Simulation summary

r2SCAN gives a Ga atom (bonded to 4 O; 3.94 Å from the defect) at interstitial H (charge -1; as H on metal; nearest metals In at 1.8 Å, In at 2.9 Å, Zn at 3.3 Å, In at 3.4 Å and Zn at 3.5 Å) in amorphous InGaZnO4 of low density (5.24 g/cm³) (remark: not checked against measurements; a learned potential made the glass; usually not the lowest form at this charge; without the cell's charged background, about 0.2 eV higher per unit of positive charge; with the core hole its sign may differ) an initial-state chemical shift of the Ga 1s binding energy from its mean in the defect-free film of -0.08 eV and an initial-state Ga 1s core-level binding energy shift relative to the same atom in the defect-free structure of -0.06 eV.